compound, space group, theory, result
monoclinic CuO7Y4, "C2/m, monoclinic", r2SCAN meta-GGA, me* 2.60 m₀
trigonal Ag7Au3Sn, "P3m1, trigonal", r2SCAN meta-GGA, optical absorption per unit volume of a small spherical particle in water between 400 and 700 nm 30 μm²/μm³; optical absorption per unit volume of a small spherical particle in water between 700 and 1350 nm 2.3 μm²/μm³